DFT results

crystal  symmetry  system  method  ε⊥ (normal to the (001) plane) [%]
tetragonal SnSi2Ge3  I-4m2  +1.5% equibiaxial strain in (001)  GGA-PBE  -1.114
m-HfO2  -  +2% equibiaxial strain in (001)  GGA-PBE  -1.665
tetragonal ordered W0.5Mo0.5O3  P4cc  -2.4% equibiaxial strain in (001)  GGA-PBEsol  1.172
tetragonal hafnium zirconium niobium oxide Hf2ZrNbO8  P-4m2  +1.2% equibiaxial strain in (001)  GGA-PBEsol  -0.514
BaSrNbTiO6  P4mm  -1.2% biaxial strain in the (001) plane  GGA-PBEsol  0.727
Hf2PdH2  I4/mmm  +1.5% biaxial strain in the (001) plane  GGA-PBE  -2.096
beta-Ta  P42/mnm  -0.5% biaxial strain in the (001) plane  GGA-PBE  0.500
tetragonal lead titanium tin oxide Pb3Ti2SnO9  P4mm  -0.8% equibiaxial strain in (001)  r²SCAN  2.457
In2SbAs  P-4m2  +2% biaxial strain in the (001) plane  GGA-PBE  -2.181
ZnIn2Se4  I-4  +2% biaxial strain in the (001) plane  GGA-PBEsol  -2.098
tetragonal indium tin telluride InSnTe2  P4/mmm  +0.5% equibiaxial strain in (001)  r²SCAN  -0.218
chalcopyrite CuGaSe2  -  +2% equibiaxial strain in (001)  GGA-PBE  -2.328